Computed values

ωB97M-V//ωB97X-D3(BJ) run on the gas-phase dissociation AlCl2(NCO)⁺ → AlCl2⁺ + NCO (remark: not checked against measurements) finished: energy of dissociation at 0 K = 1.95 eV
PBEsol on r²SCAN+rVV10 geometries run on rutile TiO2 with 1 Ca for Ti and 1 O vacancy in 16 formula units, lowest arrangement found, stress-free, space group Fmm2, the ideal rutile cell's axes a ≤ b (remark: not checked against measurements; the rutile cell can't hold a distortion that may lower it) finished: average titanium Born charge along a = 5.69 e, average Z*_bb(Ti) = 5.69 e, mean cc component of the Born effective charge tensor of Ti = 6.99 e, average calcium Born charge along a = 2.53 e, average Z*_bb(Ca) = 2.53 e, mean cc component of the Born effective charge tensor of Ca = 2.96 e